We ran r2SCAN meta-GGA on Cu3PuSe3 (R-3) and found that its electric field gradient (EFG) Vzz at copper nuclei is -1.04 ×10²¹ V/m², its ηQ(Cu) is 0.68, its Cu quadrupolar coupling magnitude is 5.56 MHz, its highest ν_NQR(Cu) is 2.98 MHz, its electric field gradient (EFG) Vzz at selenium nuclei is 2.75 ×10²¹ V/m² and its ηQ(Se) is 0.46.

When shandite-type Ni3Pb2Se2 is calculated with r2SCAN meta-GGA, the electric field gradient (EFG) Vzz at nickel nuclei is -0.85 ×10²¹ V/m², the ηQ(Ni) is 0.48, the Ni quadrupolar coupling magnitude is 3.33 MHz, the highest ν_NQR(Ni) is 1.73 MHz, the electric field gradient (EFG) Vzz at selenium nuclei is -1.09 ×10²¹ V/m² and the ηQ(Se) is 0.00.

We ran r2SCAN+U on MnInF5 (Immm) and found that its electric field gradient (EFG) Vzz at manganese nuclei is -10.2 ×10²¹ V/m², its ηQ(Mn) is 0.67, its Mn quadrupolar coupling magnitude is 81.1 MHz, its highest ν_NQR(Mn) is 22.7 MHz, its electric field gradient (EFG) Vzz at indium nuclei is 1.88 ×10²¹ V/m² and its ηQ(In) is 0.80.

We ran r2SCAN meta-GGA on Sc3Cu2In4 (C2/m) and found that its electric field gradient (EFG) Vzz at copper nuclei is 1.99 ×10²¹ V/m², its ηQ(Cu) is 0.15, its Cu quadrupolar coupling magnitude is 10.6 MHz and its highest ν_NQR(Cu) is 5.31 MHz.

When K2VBr4Cl2 (C2/m) is calculated with r2SCAN+U+rVV10, the electric field gradient (EFG) Vzz at potassium nuclei is 0.36 ×10²¹ V/m², the ηQ(K) is 0.81, the K quadrupolar coupling magnitude is 0.531 MHz, the highest ν_NQR(K) is 0.293 MHz, the electric field gradient (EFG) Vzz at vanadium nuclei is 5.23 ×10²¹ V/m² and the ηQ(V) is 0.00.

We ran r2SCAN+U on FeV5O12 (P1) and found that its electric field gradient (EFG) Vzz at iron nuclei is 17.3 ×10²¹ V/m² and its ηQ(Fe) is 0.29.

When MgIrGa (I212121) is calculated with r2SCAN meta-GGA, the electric field gradient (EFG) Vzz at magnesium nuclei is 1.39 ×10²¹ V/m², the ηQ(Mg) is 0.10, the Mg quadrupolar coupling magnitude is 6.67 MHz, the highest ν_NQR(Mg) is 2.00 MHz, the electric field gradient (EFG) Vzz at gallium nuclei is 11.3 ×10²¹ V/m² and the ηQ(Ga) is 0.80.

We ran r2SCAN meta-GGA on PaMnFeP2 (I-4m2) and found that its electric field gradient (EFG) Vzz at manganese nuclei is -2.22 ×10²¹ V/m², its ηQ(Mn) is 0.00, its Mn quadrupolar coupling magnitude is 17.8 MHz, its highest ν_NQR(Mn) is 5.33 MHz, its electric field gradient (EFG) Vzz at iron nuclei is -2.25 ×10²¹ V/m² and its ηQ(Fe) is 0.00.